Computed values

MACE-MPA-0 (machine-learned potential) run on SnTiSi₂O₈ (space group P3m1, No. 156) (remark: doubtful: the cell and its end members may not have kept one structure) finished: energy of mixing ΔE_mix (reference states: TiSi₃O₈ and TiSn₃O₈, both in space group P3m1) = -3.694 meV/atom